tetragonal Ca1 Ge3 in No. 139, (101) surface plane, slab thickness = 12.6 Å by PBEsol -> specific surface energy 0.7 J/m2
Co4Ni3 in P63/m, (0001) surface, 5.9 Å film by r2SCAN -> specific surface energy 2.2 J/m2
hexagonal Ge1 Pd1 Ti1 in No. 187, (11$\bar{2}$0) surface plane, slab thickness = 8.5 Å by LDA (remark: doubtful: it includes the strain energy of another functional's geometry) -> specific surface energy 2.0 J/m2
UBC in Cmcm, (100) surface, 3.6 Å film by PBEsol+SOC (remark: doubtful: it includes the strain energy of another functional's geometry) -> specific surface energy 2.7 J/m2
trigonal Mg2 Pb1 S3 in No. 164, (11$\bar{2}$0) surface plane, slab thickness = 5.7 Å by r2SCAN+D3(BJ) (remark: doubtful: it includes the strain energy of another functional's geometry) -> specific surface energy 1.0 J/m2
tetragonal Ca1 Ni4 Sb2 in No. 136, (100) surface plane, slab thickness = 11.3 Å by LDA (remark: doubtful: it includes the strain energy of another functional's geometry) -> specific surface energy 1.1 J/m2
orthorhombic N2 S1 Ti2 in No. 36, (010) surface plane, slab thickness = 11.8 Å by optB88-vdW (remark: doubtful: it includes the strain energy of another functional's geometry) -> specific surface energy 1.4 J/m2
trigonal Cs1 Sb2 Tl1 Zn2 in No. 164, (11$\bar{2}$0) surface plane, slab thickness = 4.5 Å by r2SCAN+SOC (remark: doubtful: it includes the strain energy of another functional's geometry) -> specific surface energy 0.3 J/m2
trigonal K1 P2 Rb1 Zn2 in No. 164, (11$\bar{2}$0) surface plane, slab thickness = 4.0 Å by r2SCAN -> specific surface energy 0.5 J/m2
tetragonal Ag1 Ba2 in No. 139, (100) surface plane, slab thickness = 12.2 Å by HSE06 (remark: doubtful: it includes the strain energy of another functional's geometry) -> specific surface energy 0.5 J/m2
tetragonal Ga1 Nb1 Pd1 in No. 107, (110) surface plane, slab thickness = 12.3 Å by PBEsol -> specific surface energy 1.9 J/m2
cubic Ba1 Ga1 Pt1 in No. 198, (001) surface plane, slab thickness = 3.4 Å by HSE06 (remark: doubtful: it includes the strain energy of another functional's geometry) -> specific surface energy 0.8 J/m2